alpha-Al2O3 (R-3c), Cl on O's site next to a vacancy of Al, charge -1, spin 1/2, about C1 symmetry, nucleus: Al with 6 O at 1.85 to 1.97 Å, 3.01 Å from the atom with the most spin / HSE06 hybrid DFT / ²⁷Al quadrupolar coupling constant: 1.61 MHz / nuclear quadrupole coupling asymmetry η: 0.27 / Voronoi spin population of the atom: -0.001 electrons / p-orbital spin population in the atom's PAW sphere: -0.001 electrons